[PBEsol ΔSCF on r2SCAN+rVV10 geometries] bare, unpassivated (-111) surface of the monoclinic polymorph of HfO2, C atom (in C3H9Si; bonded to 3 H and Si; one of 3 alike) of the adsorbed product of the step SiMe3(NMe2) → SiMe3* + NMe2*, coverage 0.76 per nm² (remark: its lab check passed, but had no case like this; the product may have lower forms): C 1s core-level binding energy (CLBE, from the surface's pre-adsorption vacuum level, aligned to one measured peak) = 289.50 eV
[r2SCAN+rVV10] cation–anion codoped Pca2₁ Hf0.5Zr0.5O2 (Al on 3.12% of cation sites, F on 1.56% of anion sites), stress-free, one quasi-random Zr16Hf15AlO63F cell: volume per cation = 33.44 Å^3, mean polar displacement of the anions from their fluorite sites = 0.271 Å